Simulation summary

[transition-state theory on optB88-vdW//r2SCAN+rVV10] hydroxylated m-HfO2(-111) (2.3 terminal OH/nm², 2.3 bridging OH/nm²), reaction HfCp(NMe2)3 → Hf(C5H5)(NMe2)2* + NMe2* (HfCp(NMe2)3 = (cyclopentadienyl)tris(dimethylamido)hafnium), 1.31 nm² cell, gas at 10 Pa (remark: r2SCAN+rVV10 missed its lab check on sticking probabilities; the product can fall back, so it assumes a further step that takes 1 s; with estimated vibrations): log10(r_net / s⁻¹) per site at 150 °C, competing reactions neglected = 4.1, log10(r_net / s⁻¹) per site at 250 °C, competing reactions neglected = 2.7, log10(r_net / s⁻¹) per site at 350 °C, competing reactions neglected = -0.5, log10(r_net / s⁻¹) per site at 450 °C, competing reactions neglected = -3.0